First-principles data

| compound | symmetry | system | functional | remark | result | experiment |
|---|---|---|---|---|---|---|
| Ru2P3 | P63/mmc | - | MACE-MPA-0 (machine-learned potential) | without LO-TO splitting | highest zone-center phonon 267 cm⁻¹ | - |
| TiHf2NbO8 | Cmm2 | - | rSCAN | - | calculated band gap 0.00 eV | - |
| Ag | Fm-3m | - | DFT (PBEsol) | - | density 10.77 g/cm³; mean distance to the nearest neighbour 2.865 Å; lattice constant a 4.052 Å; shortest distance from Ag to another atom 2.865 Å | density = 10.5 g/cm³ (pure), a = 4.09 Å (fcc, 300 K, derived from recommended density) |
| wurtzite beryllium sulfide | - | - | SevenNet-0 (machine-learned potential) | - | shear modulus (Hill average) 50.06 GPa; Young's modulus (Hill average) 127.9 GPa; elastic constant C11 173.1 GPa; elastic constant C12 67.25 GPa; elastic constant C13 54.83 GPa; elastic constant C33 164.6 GPa | - |
| YSc5N6 | P-3m1 | -1.2% biaxial strain in the (0001) plane | DFT (PBE) | - | density of states within about 0.4 eV of the Fermi level 0.040 states/eV per atom | - |
| LiLa4AuO8 | Cmmm | +4.5% uniaxial strain along [001], other dimensions held | HSE06@PBE | - | calculated band gap 3.34 eV | - |
| LiMn5F12 | Cmmm | - | PBE+U | - | formation energy -2.95 eV per atom | - |
| Li2TaNbO6 | R3 | +0.75% biaxial strain in the (0001) plane | PET-OMat-S (machine-learned potential) | - | volume 11.0 Å³ per atom | - |